- AuPaBr6 (P-1, no. 2): r²SCAN+rVV10 E(VB) − E(VB−1) 0.20 eV
- C16H13BF2O3 (P-1, no. 2): r²SCAN+rVV10 E(VB) − E(VB−1) 0.20 eV
- KLa2CuSe4 (Cmcm): r²SCAN+rVV10 E(VB) − E(VB−1) 0.01 eV
- SrRhF5 (C2/c, no. 15): DFT-r2SCAN E(VB) − E(VB−1) 0.00 eV
- K2MgRuH6 (P-3m1, no. 164): DFT-r2SCAN E(VB) − E(VB−1) 0.00 eV
- Sr2DySbO6 (P21/c): DFT-r2SCAN E(VB) − E(VB−1) 0.00 eV
- CaYAl3O7 (P21, no. 4): DFT-r2SCAN E(VB) − E(VB−1) 0.00 eV
- C20H17NO2 (P1, no. 1): r²SCAN+rVV10 E(VB) − E(VB−1) 0.13 eV
- C14H17N3O4 (P-1, no. 2): r²SCAN+rVV10 E(VB) − E(VB−1) 0.01 eV
- K3Ho2ScO6 (C2/m): DFT-r2SCAN E(VB) − E(VB−1) 0.00 eV
- Cs2MgH4 (Pnma): DFT-r2SCAN E(VB) − E(VB−1) 0.00 eV
- Li4BaB2N4 (P-1, no. 2): DFT-r2SCAN E(VB) − E(VB−1) 0.19 eV
- C20H14ClNO3 (P-1, no. 2): r²SCAN+rVV10 E(VB) − E(VB−1) 0.02 eV
- CsRbTiTe3 (C2/m): r²SCAN+rVV10 E(VB) − E(VB−1) 0.09 eV
- Fr2TaOCl5 (I4mm, no. 107): r²SCAN+rVV10 E(VB) − E(VB−1) 0.00 eV
- Bi12TiO20 (I23, no. 197): DFT-r2SCAN E(VB) − E(VB−1) 0.00 eV
- AgCd2PaO6 (C2/m): DFT-r2SCAN E(VB) − E(VB−1) 0.16 eV
- KAg2PSeS3 (Cm, no. 8): DFT-r2SCAN E(VB) − E(VB−1) 0.88 eV
- C2H8Li2N8O8 (C2/c): r²SCAN+rVV10 E(VB) − E(VB−1) 0.18 eV
- Sr4NF5 (Immm, no. 71): DFT-r2SCAN E(VB) − E(VB−1) 0.39 eV
- Ba3In2(PO4)4 (P21/c, no. 14): DFT-r2SCAN E(VB) − E(VB−1) 0.00 eV
- Ba2GeAs2 (P21/c, no. 14): r²SCAN+rVV10 E(VB) − E(VB−1) 0.12 eV
- BaSnF6 (R-3m, no. 166): DFT-r2SCAN E(VB) − E(VB−1) 0.36 eV
- C11H13F3O7 (P21, no. 4): r²SCAN+rVV10 E(VB) − E(VB−1) 0.00 eV